reactant complex of the gas-phase reaction Hf(CH3)2Cp2 + HOSiH2OSiH2OH → Hf(OSiH2OSiH2OH)(CH3)2Cp + CpH, singlet; second reactant: a molecular model of a pair of neighbouring silanols; surface modeled: silica by ωB97X-D3(BJ) → entropy difference ΔS vs. free reactants (298 K, 1 bar) -179.5 J/(mol K), Hirshfeld group charge Q of the atoms originating from the first reactant 0.02 e
reactant complex of the gas-phase reaction Hf(CH3O)3Cp + Si(OH)(CH3)(OSiH3)2 → Hf(OSi(CH3)(OSiH3)2)(CH3O)2Cp + CH3OH, singlet; second reactant: a molecular model of a silanol beside a methyl; surface modeled: a low-k organosilicate by ωB97X-D3(BJ) → entropy difference ΔS vs. free reactants (298 K, 1 bar) -257.5 J/(mol K), Hirshfeld group charge Q of the atoms originating from the first reactant -0.03 e
the reactant complex of the gas-phase abstraction Al(CH3)2Cl + SiH3 → Al(CH3)2 + SiH3Cl, doublet by ωB97X-D3(BJ) → entropy difference ΔS vs. free reactants (298 K, 1 bar) -132.1 J/(mol K), Al–Si bond length (additional bond between the reactants) 2.74 Å, Al-Si MBO (additional reactant–reactant bond) 0.32, Hirshfeld group charge Q of the atoms originating from the first reactant -0.14 e, net spin population on the first reactant fragment 0.34
the reactant complex of the gas-phase insertion MoH2Cp2 + SiH2 → MoH(SiH3)Cp2, singlet by ωB97X-D3(BJ) → entropy difference ΔS vs. free reactants (298 K, 1 bar) -151.7 J/(mol K), Hirshfeld group charge Q of the atoms originating from the first reactant 0.37 e